Compound & Space group & Functional & Remark & Excess enthalpy over a mechanical mixture of I4/mmm Ba2MgS2Br2 and I4/mmm Sr2MgS2Br2 [meV atom⁻¹] \\
\hline
orthorhombic MgSrBaS2Br2 & #63 & DFT-HSE06 & - & 3.717 \\
orthorhombic Mg2Sr3BaS4Br4 & #38 & AM05 & doubtful: it includes the strain energy of another functional's geometry & 2.129 \\